Calculated properties

Sr4Br7Cl (Pm, no. 6) | TM | energy of mixing ΔE_mix (reference states: SrBr2 and SrCl2, both in space group Pnma) 3.486 meV atom⁻¹
Sr4BrCl7 (Pm, no. 6) | TM | energy of mixing ΔE_mix (reference states: SrBr2 and SrCl2, both in space group Pnma) 5.910 meV atom⁻¹